IrKS$_{2}$ (space group R3m), uniaxially strained by -1.5% along [0001] by evGW@r2SCAN → computed band gap 2.32 eV
MgCN$_{2}$ (space group R$\bar{3}$m), -3% strain along the [11$\bar{2}$0] axis, no transverse cell relaxation by MS1 → computed band gap 4.17 eV